Computed values

MnRuZn₄ (space group No. 123)
functional: PBEsol
elastic constant C13: 120.0 GPa
elastic constant C33: 138.1 GPa
elastic constant C44: 102.5 GPa
largest spin moment on one atom: 2.656 μB
Poisson's ratio (Hill average): 0.327
longitudinal speed of sound in a polycrystal: 4.758 km/s

LaY₂LuO₆ (space group No. 156)
functional: PBEsol
elastic constant C13: 101.0 GPa
elastic constant C33: 168.4 GPa
elastic constant C44: 80.28 GPa
Poisson's ratio (Hill average): 0.370
longitudinal speed of sound in a polycrystal: 5.305 km/s
transverse speed of sound in a polycrystal: 2.408 km/s